Simulation summary

Task: estimate the LAK on r²SCAN geometries result for an O atom (of a hydroxyl; neighbours Ga at 1.93 Å (which has 4 O), Zn at 2.03 Å (5 O); H at 0.968 Å; 0.97 Å from the defect) at interstitial H (charge -1; as a hydroxyl; nearest metals Ga at 2.4 Å, Zn at 2.5 Å, In at 3.1 Å, Ga at 3.4 Å and Zn at 3.6 Å) in amorphous InGaZnO₄ with a low mass density of 5.53 g cm⁻³ (remark: such values missed their lab check; a learned potential made the glass; metals trap two of the electrons, and in HSE06 such forms are almost never as stable as charge +1; includes a lasting rearrangement of the glass).
Answer: ¹⁷O QCC (C_Q) -6.97 MHz and asymmetry parameter η of the electric field gradient tensor 0.50

Task: estimate the HSE06 on r²SCAN geometries result for an O atom (bonded to 2 Ga and 1 Zn; 2.86 Å from the defect) at an O vacancy holding one H (charge +1; as H on metal; the missing O was bonded to 3 Ga; nearest metals Ga at 1.8 Å, Ga at 2.0 Å, Ga at 2.3 Å, Ga at 3.3 Å and Zn at 3.4 Å) in amorphous Ga-Zn oxide (Ga:Zn = 2:1) (remark: such values missed their lab check; a learned potential made the glass).
Answer: ¹⁷O QCC (C_Q) 5.76 MHz

Q: What does DFT-r2SCAN give for an O atom (bonded to 3 In and 1 Zn; 3.85 Å from the defect) at an O vacancy holding one H (charge -1; as H on metal; the missing O was bonded to 2 In and 1 Ga; nearest metals Ga at 1.5 Å, In at 1.7 Å, In at 2.3 Å, Ga at 3.8 Å and In at 3.9 Å) in amorphous In-Ga-Zn-O (In:Ga:Zn = 2:1:1) (remark: such values missed their lab check; a learned potential made the glass; metals trap two of the electrons, and in HSE06 such forms are almost never as stable as charge +1)?
A: The ¹⁷O QCC (C_Q) is -1.80 MHz and the asymmetry parameter η of the electric field gradient tensor is 0.14.

Task: estimate the HSE06 on r²SCAN geometries result for an O atom (bonded to 3 Ga; to 2 Ga and 1 Zn without the defect; 2.08 Å from the defect) at an O vacancy (charge +2; the missing O was bonded to 2 Ga and 1 Zn; nearest metals Ga at 2.0 Å, Zn at 2.4 Å, Ga at 2.9 Å, Ga at 3.0 Å and Ga at 3.1 Å) in amorphous gallium-zinc oxide (5:1 Ga:Zn) (remark: such values missed their lab check; a learned potential made the glass; includes a lasting rearrangement of the glass).
Answer: ¹⁷O QCC (C_Q) 7.05 MHz

Task: estimate the LAK on r²SCAN geometries result for an O atom (bonded to 3 Ga; 2.88 Å from the defect) at an O vacancy (charge +2; the missing O was bonded to 1 In and 2 Ga; nearest metals Ga at 2.3 Å, In at 2.3 Å, Ga at 2.8 Å, Ga at 3.2 Å and Ga at 3.2 Å) in amorphous In-Ga-Zn-O (In:Ga:Zn = 1:3:2) (remark: such values missed their lab check; a learned potential made the glass).
Answer: ¹⁷O QCC (C_Q) 4.60 MHz

Task: estimate the HSE06 on r²SCAN geometries result for an O atom (bonded to 2 In, 1 Ga and 1 Zn; 2.64 Å from the defect) at an O vacancy holding one H (charge +1; as H on metal; the missing O was bonded to 3 In and 1 Ga; nearest metals Ga at 1.7 Å, In at 2.3 Å, In at 2.6 Å, In at 2.7 Å and In at 3.3 Å) in amorphous In-Ga-Zn-O (In:Ga:Zn = 3:1:1) (remark: such values missed their lab check; a learned potential made the glass; the sign means little, as η is near 1).
Answer: ¹⁷O QCC (C_Q) 1.40 MHz

Q: What does DFT-r2SCAN give for an O atom (bonded to 1 In and 3 Zn; 3.06 Å from the defect) at an O vacancy holding one H (charge +1; as H on metal; the missing O was bonded to 2 In and 2 Zn; nearest metals Zn at 1.8 Å, Zn at 2.3 Å, In at 2.5 Å, In at 2.6 Å and Zn at 2.8 Å) in amorphous indium-zinc oxide (1:3 In:Zn) (remark: such values missed their lab check; a learned potential made the glass; the sign means little, as η is near 1)?
A: The ¹⁷O QCC (C_Q) is 2.16 MHz and the asymmetry parameter η of the electric field gradient tensor is 0.93.

Task: estimate the LAK on r²SCAN geometries result for an O atom (bonded to 1 In, 1 Ga and 1 Zn at 1.82 to 2.17 Å) in amorphous In-Ga-Zn-O (In:Ga:Zn = 2:2:1) (quenched, defect-free, sample ID 6) (remark: such values missed their lab check; a learned potential made the glass).
Answer: ¹⁷O QCC (C_Q) 4.15 MHz